DFT results

With MACE-MPA-0+D3(BJ) (machine-learned potential), we obtain for a neutral oxygen-site vacancy (V<sub>O</sub>) (3-fold site) in TiCu<sub>3</sub>O<sub>4</sub> (P2/m, No. 10) (32 atoms per supercell, pure elements as reference) a formation enthalpy of 3.87 eV.

With M06-2X, we obtain for rock-salt MgSe (Fm-3m, No. 225) a calculated largest eigenvalue gap in the neighborhood of the Fermi level of 5.303 eV and a calculated E<sub>LUMO</sub> − E<sub>HOMO</sub> of 5.303 eV. Measurements on MgSe (zinc blende, F-43m) find a band gap of 4.05 eV (300 K).

With PET-OMat-S (machine-learned potential), we obtain for neutral lithium at an interstitial site (Li<sub>i</sub>) in AgTlI<sub>2</sub> (I4/mcm, No. 140) (32 atoms per supercell, pure elements as reference) a formation enthalpy of -0.99 eV.

With r²SCAN, we obtain for a neutral manganese-site vacancy (V<sub>Mn</sub>) in ScMn<sub>4</sub>Al<sub>8</sub> (I4/mmm, No. 139) (26 atoms per supercell, pure elements as reference) (remark: doubtful: a missing or small moment may come from starting with too little spin, or none) a formation enthalpy of 1.63 eV.

Calculations on Np2AsP (P4/mmm) with LDA (VWN) (remark: doubtful: it includes the strain energy of another functional's geometry) yield a mixing enthalpy with respect to Pm-3m NpAs and Pm-3m NpP of 16.32 meV per atom.

Calculations on the Nb<sub>4</sub>GaGe (101) surface (P4/mcc, No. 124) (10.0 Å slab) with r²SCAN+SOC yield a vacuum work function of 3.92 eV.

Calculations on a neutral selenium-site vacancy (V<sub>Se</sub>) (3-fold site) in Ba<sub>2</sub>Ag<sub>2</sub>Se<sub>3</sub> (P-1, No. 2) (28 atoms per supercell, pure elements as reference) with HSE (remark: doubtful: it includes the strain energy of another functional's geometry) yield a formation enthalpy of 3.20 eV.

Calculations on the (010) surface of WMoGeSi3 (Cmcm) (7.9 Å film) with GGA-PBEsol yield an electronic DOS in a window of about ±0.2 eV centered on the Fermi energy of 0.526 states/eV per atom.

Calculations on Al<sub>2</sub>Ga<sub>2</sub>NPAs<sub>2</sub> (C2, No. 5) with r²SCAN yield a D<sub>calc</sub> of 4.338 g/cc, a mean nearest-neighbor separation of 2.139 angstrom, a cell parameter a of 11.79 angstrom, a unit-cell parameter b of 5.306 angstrom, a unit-cell edge length c of 5.317 angstrom and an interaxial angle β in the conventional cell of 116.7 °.

Calculations on Sr<sub>3</sub>Zn<sub>2</sub>Sn<sub>4</sub> (C2/m, No. 12) with r²SCAN+D3(BJ)-ATM yield a mean atomic volume of 27.9 Å³ per atom.

With GGA-PBEsol, we obtain for a neutral germanium-site vacancy (V<sub>Ge</sub>) in Ti<sub>6</sub>Ge<sub>2</sub>Si (P31m, No. 157) (54 atoms per supercell, pure elements as reference) a formation enthalpy of 3.82 eV.

Calculations on Au substituting for Zn in Ca2Mg3Zn (R-3m) (1 in 4) with HSE yield a substitution energy of -1.09 eV.

Calculations on PdRhRu<sub>12</sub> (P2/m, No. 10) with r²SCAN yield a formation enthalpy of 0.12 eV per atom.

With PBEsol+DMFT, we obtain for the CrPdAs (001) surface (Pnma, No. 62) (15.1 Å slab) a maximum long-time d-shell magnetic moment in the paramagnetic phase of 3.963 Bohr magnetons and a largest instantaneous d-shell moment m<sub>inst</sub> of 4.113 Bohr magnetons.

Calculations on a neutral N vacancy (site 3 of 8) in InGaAl2N4 (Pm) (32-atom cell, from the pure elements) with r²SCAN yield a formation enthalpy of 4.85 eV.

Calculations on gallium at the silicon position (Ga<sub>Si</sub>) (site 1 of 2) in MgZnSiO<sub>4</sub> (Cm, No. 8) (1 in every 4 substituted) with r²SCAN yield a total spin moment m<sub>s</sub> of the cell of 1 Bohr magnetons and a maximum spin magnetic moment on a single atom of 0.653 Bohr magnetons.